Calculated properties

compound & system & method & remark & result \\
\hline
hydroxylated monoclinic HfO2(001), with 7.6 bridging OH per nm², then modified (OH replaced by Cl: 1.9 per nm²) & recoil ejection of HfCl from the surface, kick along the outward normal to the group HfCl as a whole, which has 5 Hf-O bonds to the surface and whose Hf lies 2.25 Å below the highest atom, 1.06 nm² cell at 0 K, one trajectory after a recoil of 20.37 eV & r2SCAN molecular dynamics & may be off, as the trajectory didn't conserve energy well & gain in potential energy (at 119.05 fs) 11.84 eV; gain in potential energy (at 146.44 fs) 11.88 eV; gain in potential energy (at 177.94 fs) 12.37 eV; gain in potential energy (at 209.44 fs) 12.83 eV; gain in potential energy (at 237.94 fs) 12.72 eV; gain in potential energy (at 267.94 fs) 13.21 eV \\
initially bare Mo(100), then modified (added N: 7.6 per nm²) & recoil ejection of Mo from the surface, kick along the outward normal to the Mo atom, which has 9 Mo-Mo and 4 Mo-N bonds to the surface and lies 0.35 Å below the highest atom, 0.79 nm² cell at 0 K, one trajectory after a recoil of 7.991 eV & r2SCAN molecular dynamics & - & gain in potential energy (at 14.45 fs) 1.00 eV; gain in potential energy (at 26.89 fs) 2.10 eV; gain in potential energy (at 43.38 fs) 3.72 eV; gain in potential energy (at 63.03 fs) 5.01 eV; gain in potential energy (at 88.29 fs) 5.55 eV; gain in potential energy (at 119.17 fs) 6.10 eV \\
initially bare Ge(100), with buckled dimers (p(2×2)), then modified (added HCl: 3.1 per nm²) & recoil ejection of H from the surface, kick along the outward normal to the H atom, which has 1 H-Ge bond to the surface and lies 0.52 Å below the highest atom, 1.28 nm² cell at 0 K, one trajectory after a recoil of 3.32 eV & r2SCAN molecular dynamics & - & gain in potential energy (at 2.27 fs) 1.06 eV; gain in potential energy (at 5.33 fs) 2.32 eV; gain in potential energy (at 9.97 fs) 2.84 eV; gain in potential energy (at 16.59 fs) 3.04 eV \\
initially clean W(110) with 7.1 Cl atoms added per nm² & recoil ejection of WCl from the surface, kick along the outward normal to the group WCl as a whole with ligands that it shared with its neighbours, which has 10 W-W, 1 W-Cl and 2 Cl-W bonds to the surface and whose W lies 1.93 Å below the highest atom, 0.85 nm² cell at 0 K, one trajectory after a recoil of 12.68 eV & r2SCAN molecular dynamics & - & gain in potential energy (at 176.33 fs) 9.89 eV; gain in potential energy (at 241.58 fs) 10.34 eV; gain in potential energy (at 330.89 fs) 10.39 eV \\
bare TiN(100) & one impact of a neutral 50 eV Ar atom, incident along the normal, on a line that passes 0.63 Å from N at the top and 1.49 Å from Ti 0.2 Å below the top, slab at 0 K, depths below the host's highest atom, negative above it & r2SCAN molecular dynamics & one trajectory, not a mean & gain in potential energy (at 0.8 fs) -0.03 eV; gain in potential energy (at 5 fs) -0.01 eV; gain in potential energy (at 9.2 fs) 0.42 eV; gain in potential energy (at 13.4 fs) 3.23 eV; gain in potential energy (at 17.9 fs) 11.68 eV; gain in potential energy (at 23.3 fs) 21.11 eV \\
α-quartz SiO2(0001), geminal silanol density 9.7 nm⁻², loaded with 5.6 nm⁻² HF & one impact of a neutral 50 eV Ar atom, incident along the normal, aimed at a point 0.1 Å from the highest Si atom, on a line that passes 0.63 Å from O 3.1 Å above the top and 0.63 Å from H 2.6 Å above the top, slab at 0 K, depths below the host's highest atom, negative above it & r2SCAN molecular dynamics & the total energy wasn't well conserved; one trajectory, not a mean & gain in potential energy (at 0.8 fs) 0.00 eV; gain in potential energy (at 5 fs) 0.17 eV; gain in potential energy (at 9.2 fs) 1.77 eV; gain in potential energy (at 13.5 fs) 9.22 eV; gain in potential energy (at 16.1 fs) 13.20 eV; gain in potential energy (at 19.1 fs) 11.18 eV \\
rearranged amorphous InGaZnO4 with OH & recoil ejection of OH from the surface, kick along the outward normal to the group OH as a whole, which has 2 O-Zn bonds to the surface and whose O lies 0.61 Å below the highest atom, 1.16 nm² cell at 0 K, one trajectory after a recoil of 5.342 eV & r2SCAN molecular dynamics & a learned potential made the glass & gain in potential energy (at 7.12 fs) 0.96 eV; gain in potential energy (at 15.27 fs) 2.35 eV; gain in potential energy (at 24.27 fs) 3.37 eV; gain in potential energy (at 37.77 fs) 4.24 eV; gain in potential energy (at 52.77 fs) 4.51 eV; gain in potential energy (at 72.27 fs) 4.72 eV \\
Si(111):H (one H per top Si atom) after exchange of 7.8 H per nm² for F & one impact of a neutral 50 eV Ar atom, incident along the normal, aimed at a point 0.1 Å from the highest Si atom, on a line that passes 0.10 Å from F 1.6 Å above the top and 0.10 Å from Si at the top, slab at 0 K, depths below the host's highest atom, negative above it & r2SCAN molecular dynamics & one trajectory, not a mean & gain in potential energy (at 283 fs) 16.11 eV; gain in potential energy (at 492.8 fs) 10.65 eV \\
bare amorphous Al2O3 & one impact of a neutral 35 eV Ar atom, incident along the normal, aimed at a point 0.1 Å from the highest Al atom, on a line that passes 0.10 Å from Al 0.5 Å below the top and 1.69 Å from O at the top, slab at 0 K, depths below the host's highest atom, negative above it & r2SCAN molecular dynamics & one trajectory, not a mean; a learned potential made the glass & gain in potential energy (at 71.3 fs) 19.79 eV; gain in potential energy (at 95.1 fs) 17.37 eV; gain in potential energy (at 120.7 fs) 19.26 eV; gain in potential energy (at 162 fs) 14.88 eV; gain in potential energy (at 203.5 fs) 12.63 eV \\
clean Pt(110) surface & recoil ejection of Pt from the surface, kick along the outward normal to the Pt atom, which has 7 Pt-Pt bonds to the surface and is outermost, 0.87 nm² cell at 0 K, one trajectory after a recoil of 6.973 eV & r2SCAN molecular dynamics & - & gain in potential energy (at 22.17 fs) 0.85 eV; gain in potential energy (at 41.23 fs) 1.92 eV; gain in potential energy (at 67.28 fs) 3.12 eV; gain in potential energy (at 98.28 fs) 4.14 eV; gain in potential energy (at 128.06 fs) 4.89 eV; gain in potential energy (at 176.06 fs) 5.62 eV \\
reconstructed clean β-Si3N4(0001) & one impact of a neutral 5 eV O atom, incident along the normal, aimed at a point 0.1 Å from the highest Si atom, on a line that passes 0.10 Å from Si 0.6 Å below the top and 1.66 Å from N at the top, slab at 0 K, depths below the host's highest atom, negative above it & r2SCAN molecular dynamics & the total energy wasn't well conserved; one trajectory, not a mean & gain in potential energy (at 1.1 fs) -0.11 eV; gain in potential energy (at 9.1 fs) -0.28 eV; gain in potential energy (at 16.9 fs) -0.79 eV; gain in potential energy (at 24.5 fs) 0.00 eV; gain in potential energy (at 28.3 fs) 3.40 eV; gain in potential energy (at 40.3 fs) 1.38 eV \\
monolayer of MoS2, then modified (added O: 11.5 per nm²) & recoil ejection of SO2 from the surface, kick along the outward normal to the group SO2 as a whole, which has 2 S-O bonds to the surface and whose S lies 3.55 Å below the highest atom, 1.40 nm² cell at 0 K, one trajectory after a recoil of 2.747 eV & r2SCAN molecular dynamics & may be off, as the trajectory didn't conserve energy well & gain in potential energy (at 20.04 fs) 1.02 eV; gain in potential energy (at 50.04 fs) 1.96 eV; gain in potential energy (at 98.04 fs) 1.88 eV; gain in potential energy (at 161.04 fs) 1.68 eV; gain in potential energy (at 227.04 fs) 1.81 eV; gain in potential energy (at 302.03 fs) 2.09 eV \\
initially clean Al(110) with 8.9 O atoms added per nm² & recoil ejection of Al from the surface, kick along the outward normal to the Al atom, which has 2 Al-Al and 4 Al-O bonds to the surface and lies 0.49 Å below the highest atom, 0.90 nm² cell at 0 K, one trajectory after a recoil of 15.51 eV & r2SCAN molecular dynamics & - & gain in potential energy (at 5.2 fs) 1.38 eV; gain in potential energy (at 10.76 fs) 3.19 eV; gain in potential energy (at 15.73 fs) 4.68 eV; gain in potential energy (at 22.37 fs) 6.36 eV; gain in potential energy (at 29.88 fs) 7.67 eV; gain in potential energy (at 36.9 fs) 8.43 eV \\
initially clean Cu(110) with 5.6 N atoms added per nm² & recoil ejection of N from the surface, kick along the outward normal to the N atom, which has 4 N-Cu bonds to the surface and is outermost, 0.72 nm² cell at 0 K, one trajectory after a recoil of 5.747 eV & r2SCAN molecular dynamics & - & gain in potential energy (at 104.04 fs) 5.42 eV \\
Cl/GaAs(110) at a coverage of 3.0 atoms/nm² on the initially bare surface & recoil ejection of GaCl from the surface, kick along the outward normal to the group GaCl as a whole with ligands that it shared with its neighbours, which has 3 Ga-As and 1 Cl-Ga bonds to the surface and whose Ga lies 1.91 Å below the highest atom, 1.35 nm² cell at 0 K, one trajectory after a recoil of 5.882 eV & r2SCAN molecular dynamics & - & gain in potential energy (at 16.54 fs) 1.01 eV; gain in potential energy (at 35.43 fs) 2.29 eV; gain in potential energy (at 59.98 fs) 2.81 eV; gain in potential energy (at 88.41 fs) 3.27 eV; gain in potential energy (at 125.55 fs) 3.72 eV; gain in potential energy (at 172.67 fs) 4.18 eV \\
fluorinated anatase TiO2(001), with 4.7 terminal F per nm² & recoil ejection of O from the surface, kick along the outward normal to the O atom, which has 3 O-Ti bonds to the surface and lies 1.90 Å below the highest atom, 1.28 nm² cell at 0 K, one trajectory after a recoil of 13.44 eV & r2SCAN molecular dynamics & - & gain in potential energy (at 4.3 fs) 1.18 eV; gain in potential energy (at 8.93 fs) 3.57 eV; gain in potential energy (at 13.35 fs) 5.88 eV; gain in potential energy (at 19.82 fs) 7.29 eV; gain in potential energy (at 27.53 fs) 7.81 eV; gain in potential energy (at 36.82 fs) 8.75 eV \\